First-principles data

Calculations on LuY$_2$O$_4$I (space group Cmc2$_1$) with HSE06 with spin-orbit coupling yield an offset of the lowest direct bandgap above the fundamental bandgap (HSE06 hybrid functional with spin–orbit interaction) of 0.16 eV and a HSE06 band gap reduction due to spin-orbit coupling of 0.26 eV.

Calculations on Pb$_3$Te$_2$Se (space group Imm2) with HSE06 with spin-orbit coupling yield an offset of the lowest direct bandgap above the fundamental bandgap (HSE06 hybrid functional with spin–orbit interaction) of 0.02 eV and a HSE06 band gap reduction due to spin-orbit coupling of 0.72 eV.

Calculations on Cs$_2$NaLaAs$_2$ (space group P$\bar{4}$m2) with HSE06 with spin-orbit coupling yield an offset of the lowest direct bandgap above the fundamental bandgap (HSE06 hybrid functional with spin–orbit interaction) of 0.00 eV and a HSE06 band gap reduction due to spin-orbit coupling of 0.03 eV.

With HSE06 with spin-orbit coupling, we obtain for Li3ZnInSi2 (space group Pmm2) an offset of the lowest direct bandgap above the fundamental bandgap (HSE06 hybrid functional with spin–orbit interaction) of 0.30 eV and a HSE06 band gap reduction due to spin-orbit coupling of 0.01 eV.

With HSE06 with spin-orbit coupling, we obtain for Cu$_4$TiS$_4$ (space group I$\bar{4}$2m) an offset of the lowest direct bandgap above the fundamental bandgap (HSE06 hybrid functional with spin–orbit interaction) of 0.06 eV and a HSE06 band gap reduction due to spin-orbit coupling of 0.01 eV.

Calculations on RbAuO$_2$ (space group Cmcm) with HSE06 with spin-orbit coupling yield an offset of the lowest direct bandgap above the fundamental bandgap (HSE06 hybrid functional with spin–orbit interaction) of 0.49 eV and a HSE06 band gap reduction due to spin-orbit coupling of -0.04 eV.

Calculations on BiSiS$_3$ (space group P2$_1$/c) with HSE06 with spin-orbit coupling yield an offset of the lowest direct bandgap above the fundamental bandgap (HSE06 hybrid functional with spin–orbit interaction) of 0.09 eV and a HSE06 band gap reduction due to spin-orbit coupling of 0.36 eV.

Calculations on Ba$_2$TiPoO$_6$ (space group Pmmn) with HSE06 with spin-orbit coupling yield an offset of the lowest direct bandgap above the fundamental bandgap (HSE06 hybrid functional with spin–orbit interaction) of 0.00 eV and a HSE06 band gap reduction due to spin-orbit coupling of 0.64 eV.